Q: What does BLYP+D3(BJ) give for MgGa2Te4 (Ama2, No. 40) (remark: doubtful: it includes the strain energy of another functional's geometry)?
A: The E − E(I-42m ordering) is 15.71 meV/atom.

Task: estimate the SOGGA11 result for SnGe2SeTe2 (I4/mmm, No. 139) (remark: doubtful: it includes the strain energy of another functional's geometry).
Answer: heat of formation -0.23 eV atom⁻¹